With r2SCAN ΔSCF on r2SCAN+rVV10 geometries, we obtain for a surface Cu atom (bonded to O, and to Cl of the adsorbate; 0.7 Å below the adsorbate-free surface's top heavy atom) beside reacted SiH2Cl2 (split into ClH2Si (on Cu and O) and Cl (on Cu)) on clean Cu2O(111) surface (surface concentration Γ = 0.81 nm⁻²) (remark: its lab check passed, but had no case like this; another termination may be more stable; the surface is metastable, as it has a lower form; includes a rearrangement of the slab; other products may be lower; less sure for a transition metal in a compound) a Cu 2p3/2 binding energy shift relative to the substrate peak of 0.33 eV, a Cu 2p3/2 initial-state shift vs. the substrate line of 0.08 eV and a Cu 2p3/2 XPS shift due to final-state effects, measured from the substrate's own peak of 0.25 eV.